First-principles data

[transition-state theory on r2SCAN+rVV10] clean (110) facet of W, bis(ethylcyclopentadienyl)ruthenium adsorbed on a full inhibitor layer of pyridine (bound by pyridine → C5H4N* + ½ H2; 4.7 per nm²), at a gas pressure of 10 Pa, in a 1.48 nm² simulation cell (remark: not checked against measurements; with estimated vibrations): log10 of the equilibrium fractional coverage by the intact molecule, ignoring reactions (250 °C) = -7.8
[transition-state theory on r2SCAN+rVV10] bare Cu(111), RuO4 adsorbed on a full inhibitor layer of hexafluoroacetylacetone (enol) (bound by Hhfac → C5HO2F6* + ½ H2; 2.7 per nm²), less one molecule per cell,, 1.48 nm² cell, gas at 10 Pa (remark: not checked against measurements; with estimated vibrations): log10 of the equilibrium fractional coverage by the intact molecule, ignoring reactions (250 °C) = 0.0
[transition-state theory on HSE06-D3(BJ)//r2SCAN+rVV10] SiO2 (amorphous, dried, strained exposed Si, 1.4 free OH/nm²), Si3H8 adsorbed, at a gas pressure of 10 Pa, in a 1.45 nm² simulation cell (remark: not checked against measurements; one patch of a glass that a learned potential made; the slab has a lower form): log10 of the equilibrium fractional coverage by the intact molecule, ignoring reactions (250 °C) = -6.7
[transition-state theory on HSE06-D3(BJ)//r2SCAN+rVV10] bare amorphous HfO2, MoCl5 adsorbed on a full inhibitor layer of (dimethylamino)trimethylsilane (bound by SiMe3(NMe2) → SiC3H9* + C2H6N*; 0.8 per nm²), 1.19 nm² cell, gas at 10 Pa (remark: not checked against measurements; one patch of a glass that a learned potential made; with estimated vibrations): log10 of the equilibrium fractional coverage by the intact molecule, ignoring reactions (400 °C) = 0.0
[transition-state theory on ωB97M-V//r2SCAN+rVV10] OH-terminated amorphous Al2O3 (7.2 OH nm⁻²), dicarbonyl(methylcyclopentadienyl)(nitrosyl)molybdenum adsorbed on a full inhibitor layer of acetylacetone (enol) (bound by Hacac + OH* → C5H7O2* + H2O; 3.6 per nm²), less one molecule per cell,, at a gas pressure of 10 Pa, in a 1.11 nm² simulation cell (remark: not checked against measurements; one patch of a glass that a learned potential made; the slab has a lower form; with estimated vibrations): log10 of the equilibrium fractional coverage by the intact molecule, ignoring reactions (250 °C) = -7.7
[transition-state theory on r2SCAN+rVV10] Cu2O(100) with 5.6 bridging OH per nm² (a model of copper's native oxide), bis(cyclopentadienyl)dihydridomolybdenum adsorbed, 1.43 nm² cell, gas at 10 Pa (remark: not checked against measurements): log10 of the equilibrium fractional coverage by the intact molecule, ignoring reactions (250 °C) = -3.7
[transition-state theory on ωB97M-V//r2SCAN+rVV10] a-Si3N4 surface bearing 4.3 NH2 groups and 4.3 NH groups per nm², tricarbonyl(trimethylenemethane)ruthenium adsorbed on a full inhibitor layer of 2,2,6,6-tetramethyl-3,5-heptanedione (enol) (bound by Hthd + NH2* → C11H19O2* + NH3; 1.7 per nm²), less one molecule per cell,, at a gas pressure of 10 Pa, in a 1.16 nm² simulation cell (remark: not checked against measurements; one patch of a glass that a learned potential made; the reference layer relaxed to a lower form; the slab has a lower form; with estimated vibrations): log10 of the equilibrium fractional coverage by the intact molecule, ignoring reactions (250 °C) = -5.9
[transition-state theory on r2SCAN+rVV10] bare Ru(0001), bis(ethylcyclopentadienyl)ruthenium adsorbed on a full inhibitor layer of butanethiol (bound by BuSH → C4H9S* + ½ H2; 5.7 per nm²), 1.57 nm² cell, gas at 10 Pa (remark: not checked against measurements; with estimated vibrations): log10 of the equilibrium fractional coverage by the intact molecule, ignoring reactions (250 °C) = -9.7
[transition-state theory on optB88-vdW//r2SCAN+rVV10] clean (110) facet of Mo, trichloro(propyl)silane adsorbed, at a gas pressure of 10 Pa, in a 1.12 nm² simulation cell (remark: not checked against measurements): log10 of the equilibrium fractional coverage by the intact molecule, ignoring reactions (250 °C) = -4.7
[transition-state theory on rev-vdW-DF2//r2SCAN+rVV10] bare Si0.5Ge0.5(100) slab whose surface dimers are buckled with p(2×2) periodicity, SiCl4 adsorbed, at a gas pressure of 10 Pa, in a 1.22 nm² simulation cell (remark: not checked against measurements; one random arrangement of the alloy): log10 of the equilibrium fractional coverage by the intact molecule, ignoring reactions (250 °C) = -8.3
[transition-state theory on rev-vdW-DF2//r2SCAN+rVV10] TiN(100) (clean surface), RuO4 adsorbed on a full inhibitor layer of benzotriazole (bound by benzotriazole → C6H4N3* + ½ H2; 5.0 per nm²), less one molecule per cell,, at a gas pressure of 10 Pa, in a 1.78 nm² simulation cell (remark: not checked against measurements; it binds more strongly between the inhibitors; the adsorbed precursor is ionized, so this holds only at about one per cell; with estimated vibrations): log10 of the equilibrium fractional coverage by the intact molecule, ignoring reactions (250 °C) = -7.2
[transition-state theory on HSE06-D3(BJ)//r2SCAN+rVV10] a-Si2N2O surface with 1.7 NH2 nm⁻², 3.4 OH nm⁻² and 3.4 NH nm⁻², (tert-butyl)phosphine adsorbed, at a gas pressure of 10 Pa, in a 1.18 nm² simulation cell (remark: not checked against measurements; one patch of a glass that a learned potential made; the slab has a lower form): log10 of the equilibrium fractional coverage by the intact molecule, ignoring reactions (250 °C) = -6.7